Task: estimate the ωB97X-D3(BJ) result for gaseous NbCl (name: niobium monochloride).
Answer: Nb-Cl internuclear distance 2.298 angstrom

Q: What does LAK with a full core hole on r2SCAN geometries give for an O atom (of a hydroxyl; neighbours In at 2.12 Å (which has 5 O), In at 2.40 Å (5 O); H at 0.979 Å; 0.98 Å from the defect) at interstitial H (charge +1; as a hydroxyl; nearest metals In at 2.6 Å, In at 2.6 Å, In at 3.0 Å, Ga at 3.0 Å and Zn at 3.3 Å) in amorphous InGaZnO4 of low density (4.75 g/cm³) (1 eV broadening, energy scale calibrated to ZnO's measured peak) (remark: such values missed their lab check; a learned potential made the glass)?
A: The rising-edge energy at 0.25 Mb in the O K-edge absorption spectrum is 532.80 eV, the centroid energy of the O K-edge absorption spectrum between 528 and 548 eV is 538.92 eV, the E_peak (O K-edge XAS, peak 1 of 2) is 535.8 eV and the energy of the 2nd of 2 peaks in the O K-edge XANES is 538.3 eV.

Q: What does r2SCAN + Boltzmann transport with a constant mean free path give for zirconium carbosulfide MAX phase (P6_3/mmc, no. 194) (after r2SCAN structural relaxation) (remark: this method missed its lab check; so anisotropic that a polycrystal's value can lie far from the mean)?
A: The weak-field ordinary Hall coefficient at 295 K with the magnetic field along the a axis is -22.5 ×10⁻¹⁰ m³/C, the 295 K low-field ordinary Hall coefficient (B along c, electrons negative, holes positive) is -8.93 ×10⁻¹⁰ m³/C and the 295 K ordinary Hall coeff. (low field, avg. over directions, − for electrons, + for holes) is -18.0 ×10⁻¹⁰ m³/C.

Task: estimate the r2SCAN ΔSCF on r2SCAN+rVV10 geometries result for a Si atom (bonded to 4 Cl, and to O of the surface) of intact adsorbed SiCl4 on hydroxylated monoclinic HfO2(-111) surface (2.3 terminal OH/nm², 2.3 bridging OH/nm²) (adsorption density 0.76 nm⁻²) (remark: its lab check passed, but had no case like this; at best metastable, as a reacted form is lower).
Answer: binding energy Eb of the silicon 2p3/2 level with respect to the vacuum level of the surface without adsorbates (calibrated to one measured line) 108.86 eV

Task: estimate the scalar-relativistic Hartree-Fock result for the S–K pair (neutral atoms, isolated) (lowest electronic state found, relative to the separated-atom limit) (remark: not checked against measurements).
Answer: interaction energy at a separation of 1 Å 88.15 eV, interaction energy at a separation of 1.1 Å 57.36 eV, interaction energy at a separation of 1.2 Å 38.13 eV, interaction energy at a separation of 1.3 Å 26.10 eV, interaction energy at a separation of 1.4 Å 18.51 eV and interaction energy at a separation of 1.5 Å 13.61 eV

Q: What does r2SCAN+rVV10 give for a Pca2_1 ZrO2 (011) slab in vacuum (8 cation layers) (1×2 slab, polar c axis, 3 added F⁻ at the positive face and as many F on O sites at the negative face per 76 Å² cell) (remark: not checked against measurements; includes the effect of the field from its faces' net charge; it may have no barrier to the lower form; only metastable)?
A: The excess stress per surface in the direction of the 5.27 Å cell edge (positive values tensile) is -0.72 N/m, the surface excess stress per side of the slab, at right angles to the 5.27 Å cell axis (negative if compressive) is 3.42 N/m and the absolute excess shear stress per surface along the 5.27 Å lattice vector is 0.35 N/m.

Task: estimate the ωB97M-V//ωB97X-D3(BJ) result for gas-phase decomposition of the WO2(NH2)⁻ anion to NH2⁻ and neutral WO2 (remark: not checked against measurements; spin-contaminated).
Answer: dissociation energy D_0 5.89 eV

Q: What does PBE0-D3(BJ)//ωB97X-D3(BJ) give for the gas-phase ion-pair formation e⁻ + Me2NNH2 → CH3N(CH2)NH2⁺ + H⁻ + e⁻ (parent molecule: 1,1-dimethylhydrazine) (remark: not checked against measurements)?
A: The thermochemical threshold Eth(0 K) is 8.82 eV.

Task: estimate the DFT-r2SCAN result for a Zn atom (bonded to 5 O; 2.82 Å from the defect) at interstitial H (charge +1; as a hydroxyl; nearest metals Ga at 2.3 Å, Zn at 2.5 Å, Ga at 2.5 Å, Ga at 2.5 Å and Zn at 2.8 Å) in a-InGaZnO (In:Ga:Zn = 1:4:1) (remark: not checked against measurements; a learned potential made the glass; without the cell's charged background, about 0.2 eV higher per unit of positive charge; with the core hole its sign may differ).
Answer: Zn 1s binding energy shift in the initial-state approximation, relative to the Zn mean in the pristine film 0.52 eV and Zn 1s binding energy shift in the initial-state approximation, relative to the same atom without the defect 0.13 eV

Task: estimate the DFT-r2SCAN result for the fluorine interstitial in diamond (carbon) (zero net charge, N↑ − N↓ = 1).
Answer: distance between F and its nearest C neighbour 1.29 angstrom, F–C distance to the 2nd nearest C atom 1.58 angstrom, distance between F and its 3rd closest C neighbor 1.94 angstrom and F–C distance (4th to 5th nearest C atoms) 2.00 angstrom

Task: estimate the DFT-HSE06 result for As on Si's site next to Zn on Si's site in diamond cubic Si (Fd-3m) (charge 0, spin 1/2, about Cs symmetry, nucleus: Si with 4 Si at 2.35 to 2.36 Å, 3.81 Å from the atom with the most spin, mean of 2 alike, the higher in isotropic coupling's size of 2 such).
Answer: N↑ − N↓ in the atom's Voronoi cell 0.018 electrons, s-projected spin magnetization within the atom's PAW sphere 0.001 electrons and local p-channel spin population (PAW-sphere projection) 0.008 electrons

Task: estimate the RPBE//r2SCAN+rVV10 result for the reaction SiMe3(NMe2) → SiMe3* + NMe2* (dissociative adsorption) on uncovered Cu(110) surface (surface supercell of 1.08 nm²) (remark: not checked against measurements).
Answer: adsorption energy prior to reaction, negative for binding 0.56 eV and reaction energy relative to the separated reactants 0.86 eV

Task: estimate the DFT-r2SCAN result for Si3N4 (P63/m) (β-Si3N4-type structure, in hydrostatic tension) (remark: not checked against measurements).
Answer: ideal hydrostatic tensile strength (first maximum of the true stress) 43.9 GPa, average linear strain (engineering) at peak stress 13 % and ideal strength normalized by the triaxial modulus 3B 0.057

Q: What does HSE06 ΔSCF on r2SCAN geometries give for an O atom (neighbours In at 2.08 Å (which has 5 O), In at 2.13 Å (5 O), In at 2.38 Å (6 O), In at 2.64 Å (6 O); 3.89 Å from the defect) at an O vacancy (charge 0; the missing O was bonded to 4 In; nearest metals In at 1.8 Å, In at 2.2 Å, In at 2.9 Å, In at 3.0 Å and In at 3.1 Å) in In2O3 in the amorphous state (remark: not checked against measurements; a learned potential made the glass; it may ionize in a larger cell; includes a lasting rearrangement of the glass)?
A: The ΔBE(O 1s) relative to the O mean in the defect-free film is -0.25 eV.

Task: estimate the PBE0-D3(BJ) on r2SCAN+rVV10 geometries result for one Ar atom in borosilicate glass with a 4:15 molar ratio of boron to silicon (model composition Si30B8O72) (remark: not checked against measurements; the glass is a bond-switching model).
Answer: median permeation activation energy EP (5 cells, maximum along the most favorable pathway through the glass, measured from the free gas) 0.99 eV and 5-cell median of the bottleneck energy on the easiest diffusion path through the glass, relative to the most stable site 1.21 eV

Q: What does DD-RSH-CAM give for interstitial Al in Pb2ZrTiO6 (R3m) (remark: a lower state may be missing; this method missed its lab check on levels)?
A: The ZPL for capture of a valence-band hole (initial charge state +2) is 3.28 eV, the relaxation energy E_rel (hole capture, initial charge +2) is 1.20 eV, the average phonon energy for hole capture in charge state +2 is 81 meV, the S (Huang–Rhys, lower bound) for h⁺ capture at q = +2 is 14.8, the crossing-point barrier for nonradiative multiphonon hole capture by the center in charge state +2 is 0.90 eV and the peak photon energy emitted if hole capture by the +2 charge state is radiative is 2.08 eV.

Q: What does ωB97M-V//r2SCAN+rVV10 give for the reaction O-H* + Hf(MeCp)2Me(OMe) → O-Hf(MeCp)2(OMe)* + CH4 (Hf(MeCp)2Me(OMe) = methoxo(methyl)bis(methylcyclopentadienyl)hafnium) at a full inhibitor layer of trimethoxy(propyl)silane (bound by Si(nPr)(OMe)3 + H* → SiC5H13O2* + CH4O; 2.8 per nm²) on amorphous SiO2 with 4.1 OH/nm² (supercell area of 1.45 nm²) (remark: not checked against measurements; a structure isn't fully relaxed; from a constrained structure, not a true saddle; one patch of a glass that a learned potential made; the slab has a lower form)?
A: The TS energy relative to separated reactants is 3.10 eV, the activation energy from the adsorbed state is 3.92 eV and the change in transition-state energy due to the inhibitor (inhibited − uninhibited, most favorable site on each) is 3.71 eV.

Q: What does ωB97M-V/SMD//B3LYP-D4 give for the aqueous cleavage of the Si-C bond of Si(OSiH3)(OH)2-CH3 (a cluster model of a low-k organosilicate) by OH⁻ (3 further explicit waters, etchant at 1 mol/L, associative path) (remark: this method missed its lab check; the change with temperature is unreliable; B3LYP-D4 and ωB97M-V disagree, so the saddle may be misplaced)?
A: The effective activation Gibbs energy at 80 °C (maximum rise above the lowest preceding minimum, reactants included) is 129.8 kJ/mol and the per-bond log10 TST rate (rate in s⁻¹) for 1 M etchant at T = 80 °C is -6.3.

Task: estimate the HSE06 on r2SCAN geometries result for an In atom (with a share of the trapped electrons; neighbours O at 2.17, 2.19, 2.28, 2.28 and 2.41 Å; nearest metal Zn at 2.83 Å; 2.04 Å from the defect) at an O vacancy (charge 0; the missing O was bonded to 2 In and 3 Zn; nearest metals Zn at 2.0 Å, In at 2.0 Å, Zn at 2.1 Å, In at 2.2 Å and Zn at 2.5 Å) in indium zinc oxide (amorphous, 1 In per 2 Zn) (remark: such values missed their lab check, which had only other elements; a learned potential made the glass; it may ionize in a larger cell).
Answer: indium-115 quadrupolar coupling C_Q -213 MHz and asymmetry parameter η of the electric field gradient tensor 0.79

Task: estimate the CCSD(T)//ωB97X-D3(BJ) result for bond scission in a free Sb(NH2)3 molecule to form Sb(NH2)2 and NH2 (remark: not checked against measurements).
Answer: dissociation energy at 0 K 2.96 eV

Task: estimate the PBE0-D3(BJ)/SMD//B3LYP-D4 result for aqueous Si-O scission with HF as the etching species (Si(OSiH3)2(OH)-OH cluster for SiO2) (microsolvated by 3 extra waters, 1 mol/L etchant, associative route) (remark: this method missed its lab check).
Answer: Gibbs free energy change from the separated reactants to the product complex at 25 °C 3.0 kJ/mol

Task: estimate the r2SCAN-D4//ωB97X-D3(BJ) result for the gas-phase dissociative ionization e⁻ + Ti(NMe2)(OH)2 → Ti(NMe2)(OH)⁺ + OH + 2 e⁻ (remark: not checked against measurements).
Answer: thermochemical threshold Eth(0 K) 11.40 eV

Task: estimate the DFT-r2SCAN result for S at the coincidence interface of Cu(111) with Ti(0001) (substituting on the most open Cu site, one solute atom per 0.66 nm², matched at 4:3 surface cells, rotated by 30°, Ti strained by -0.6% and -0.6%) (remark: not checked against measurements; an idealized interface, with no sites tried inside the Ti).
Answer: solute binding energy relative to a substitutional site in bulk Cu, negative if bound -1.26 eV

Task: estimate the transition-state theory with Eckart tunneling on PBE0-D3(BJ)//ωB97X-D3(BJ) result for the gas-phase reaction Ru(tmm)(CO)2 + Si(OH)3(Si(OH)3) → Ru(Si(OH)3)2(tmm)(CO)2 (second reactant: a molecular model of an oxygen vacancy, which is an Si-Si bond; surface modeled: silica; tmm: trimethylenemethane) (remark: not checked against measurements; overstated, as the saddle lies below the reactants).
Answer: decadic logarithm of the reaction rate constant in cm³ per molecule per second at 100 °C in the high-pressure limit -13.5, decadic logarithm of the reaction rate constant in cm³ per molecule per second at 200 °C in the high-pressure limit -14.2, decadic logarithm of the reaction rate constant in cm³ per molecule per second at 300 °C in the high-pressure limit -14.7 and decadic logarithm of the reaction rate constant in cm³ per molecule per second at 400 °C in the high-pressure limit -15.0